Q: What does r2SCAN+rVV10 shifted to the HSE06 gap give for F8H2NaPd in #2?
A: The refractive index n at 32° from [010] (λ = 589 nm) is 0.39, the refractive index at 589 nm in a direction 50° from the a axis is 0.43 and the index of refraction at 589 nm for light polarized perpendicular to the ab-plane is 1.81.

Task: estimate the r²SCAN result for KMg4(PO4)3 in Pnnm.
Answer: r2SCAN band gap without spin-orbit coupling 5.89 eV

Q: What does r²SCAN give for BeCeH5 in #44?
A: The imaginary dielectric function ε_2 (interband only) at 3 eV is 3.2 and the imaginary dielectric function ε_2 (interband only) at 5 eV is 8.0.

Task: estimate the r2SCAN+rVV10 result for Cs3LaS6Sm2 in #12.
Answer: electron effective mass along b 0.49 mₑ, conduction-band effective mass at 3° from the a axis 0.50 mₑ and m_e* at 3° from the ab-plane normal 0.60 mₑ

Q: What does r²SCAN give for CuF7Na3 in #8?
A: The net magnetic moment μ is 0.00 μB/atom.

Task: estimate the r2SCAN+rVV10 result for Rb2CdCl3F in Immm.
Answer: atomic volume 26.9 Å^3/atom

Q: What does r2SCAN+U give for FeGdO3 perovskite?
A: The second-order elastic constant C11 is 297 GPa, the second-order elastic constant C12 is 141 GPa, the second-order elastic constant C13 is 145 GPa, the second-order elastic constant C22 is 288 GPa, the second-order elastic constant C23 is 131 GPa and the second-order elastic constant C33 is 302 GPa.

Q: What does r²SCAN give for SnY5 in #65?
A: The V_zz(Sn) is -2.92 ×10²¹ V/m² and the quadrupole asymmetry parameter for tin is 0.82.

Q: What does r²SCAN give for V3RuRh6 in P21/m?
A: The mean V Bader volume is 9.5 Å^3, the mean Ru Bader volume is 14.0 Å^3 and the mean Rh Bader volume is 15.4 Å^3.

Task: estimate the r²SCAN result for tin-119 Mössbauer spectra of Ag2FeS4Sn in #121.
Answer: δ_IS (Sn, rel. to CaSnO3 or SnO2) 1.61 mm/s, ΔE_Q(Sn) -0.25 mm/s, V_zz(Sn) 2.98 ×10²¹ V/m² and quadrupole asymmetry parameter for tin 0.04

Q: What does r2SCAN+rVV10 give for C12H10Mn2N4O10 in #14?
A: The m_e* is 16.00 mₑ.

Task: estimate the r²SCAN result for Au2Ba3Sr4 in #12.
Answer: N(E_F) 0.74 per eV per atom

Q: What does r²SCAN give for GaPdSc2 in #51?
A: The orbital-resolved DOS at E_F for Sc 3d (eV⁻¹ per Sc atom) is 0.65, the orbital-resolved DOS at E_F for Pd 4d (eV⁻¹ per Pd atom) is 0.16, the orbital-resolved DOS at E_F for Ga 4s (eV⁻¹ per Ga atom) is 0.023 and the orbital-resolved DOS at E_F for Ga 4p (eV⁻¹ per Ga atom) is 0.28.

Q: What does r²SCAN give for Ag2Cu3Pd6 in #166?
A: The mean Pd Bader volume is 15.6 Å^3, the mean Cu Bader volume is 11.7 Å^3 and the mean Ag Bader volume is 15.2 Å^3.

Task: estimate the r2SCAN+rVV10 result for BiP in C2/m.
Answer: N(E_F) 0.13 per eV per atom

Task: estimate the r2SCAN+U+rVV10 result for KCu2TcCl8 in P-1.
Answer: closest Cu–Cl contact distance 2.22 Å, closest Tc–Cl contact distance 2.33 Å and closest K–Cl contact distance 3.08 Å